With r2SCAN+U, we obtain for Mg$_{8}$Ni$_{15}$RhO$_{24}$ [Cmm2, No. 35] a shear modulus of 111 GPa and a Young's modulus of 280 GPa.